With HSE06, we obtain for Ge substituting for As (next to 6 Fe and 3 Mn) in MnFeAs (P-62m) (1 in 9) (remark: doubtful: the cells may be in different spin or electronic states, so their differences needn't come from the stated change) a mean density of states in a window of roughly ±0.4 eV centred on EF of 0.321 states/eV per atom, a spin polarization near EF of -0.73 %, a net spin magnetic moment per cell of 47.5 Bohr magnetons and a highest spin magnetic moment among all atomic sites of 3.731 Bohr magnetons.
With optB88-vdW, we obtain for a neutral Sn-site vacancy (V_Sn) (site 3 of 3) in PbSnS₂ (C2/m) (pure-element reservoirs, 48-atom supercell) (remark: doubtful: it includes the strain energy of another functional's geometry) a defect formation energy of 1.33 eV.
Calculations on CuGa2Te4 (I-42m) with PBEsol yield a mean atomic volume of 28.1 A^3/atom.
With r2SCAN, we obtain for a substitutional Pt impurity at the Ni site (Pt_Ni) in ScNi₆Si₆ (P6/mmm) (5.56% Pt doping) (remark: doubtful: the cells may differ in a second way, such as a distortion that only some of them made, so their differences needn't come from the stated change) a mean density of states in a window of roughly ±0.4 eV centred on EF of 0.492 states/eV per atom.
Calculations on AuInSb (P3m1) with SOGGA yield a calculated electronic band gap of 0.00 eV.
With HISS, we obtain for InSnSb2 (R-3m) a mean density of states in a window of roughly ±0.4 eV centred on EF of 0.424 states/eV per atom.
With PBEsol, we obtain for Cu substituting for Ti in ramsdellite TiO2 (Pnma) (1 in 8) a net spin magnetic moment per cell of 1 Bohr magnetons and a highest spin magnetic moment among all atomic sites of 0.375 Bohr magnetons.
With HSE06, we obtain for a two-dimensional structure of MgPSe₃ a valence band maximum below the vacuum level of 6.58 eV.
With r2SCAN, we obtain for the (001) surface of Pt₂Cu (I4/mmm) (16.7 Å thick) a mean distance to the closest neighbouring atom of 2.630 Å, a z_max − z_min of the slab's atomic positions of 14.77 Å and a minimum interatomic distance of 2.615 Å.
Calculations on SrCaSe₄ (P4/nbm) with PBEsol yield a mean atomic volume of 25.2 A^3/atom.
Calculations on the (110) surface of Tl₅Br₄I (I4/mmm) (13.3 Å thick) with r2SCAN yield an electron affinity (EA) of 2.63 eV.
With r2SCAN, we obtain for the (112̄0) surface of Sc₂SeS (P6₃/mmc) (7.3 Å thick) a mean distance to the closest neighbouring atom of 2.532 Å, a z_max − z_min of the slab's atomic positions of 5.944 Å and a minimum interatomic distance of 2.452 Å.
Calculations on a neutral Al-on-Ti antisite defect (Al_Ti) (site 2 of 3) in Ti₅TaAl₂C₄ (P3̄m1) (48-atom simulation cell) with r2SCAN yield a mean density of states in a window of roughly ±0.4 eV centred on EF of 0.333 states/eV per atom.
With EAM (force field), we obtain for the (101̄0) surface of TiCu₃Al₂ (P6₃/mmc) (7.1 Å thick) an E_surf of 1.43 J m⁻².
Calculations on a substitutional Ni impurity at the Sn site (Ni_Sn) in chalcopyrite cadmium tin arsenide (1/8 substitution) with r²SCAN+rVV10 (remark: doubtful: it includes the strain energy of another functional's geometry) yield a substitutional energy of 1.56 eV.
Calculations on the (112̄0) surface of CrMoCN (P3m1) (4.2 Å thick) with PBEsol yield a mean density of states in a window of roughly ±0.2 eV centred on EF of 0.599 states/eV per atom.
With r²SCAN+D3(BJ), we obtain for Al₃Ga₂N₃As₂ (C2) (remark: doubtful: it includes the strain energy of another functional's geometry) a mixing energy relative to Ga₅N₃As₂ and Al₅N₃As₂ in the C2 structure of 33.84 meV/atom.
Calculations on Mg₃HgSe₃Te (Pm) with PBEsol yield a mean atomic volume of 28.3 A^3/atom.
With HISS, we obtain for ScHfZn₂ (Fm3̄m) a calculated electronic band gap of 0.00 eV.
Calculations on the neutral O interstitial (Oᵢ) in BaPt₂CuGa₄ (R3̄m) (pure-element reservoirs, 32-atom supercell) with vdW-DF2 (remark: doubtful: it includes the strain energy of another functional's geometry) yield a defect formation energy of -3.52 eV.
Calculations on La₂PdZn (P2₁/m) with HSE06 (remark: doubtful: it includes the strain energy of another functional's geometry) yield an enthalpy of formation of -0.62 eV atom⁻¹.
Calculations on the (112̄0) surface of CaCuSb (P6₃/mmc) (4.4 Å thick) with PBEsol+D3 (remark: doubtful: it includes the strain energy of another functional's geometry) yield an E_surf of 1.15 J m⁻².
Calculations on HgZn2SSe2 (Imm2) with vdW-DF3-opt2 yield a calculated largest gap near EF of 0.241 eV and a calculated energy gap between occupied and unoccupied states of 0.241 eV.
With HSE06, we obtain for rock-salt hafnium nitride (Fm3̄m) a mean density of states in a window of roughly ±0.4 eV centred on EF of 0.244 states/eV per atom.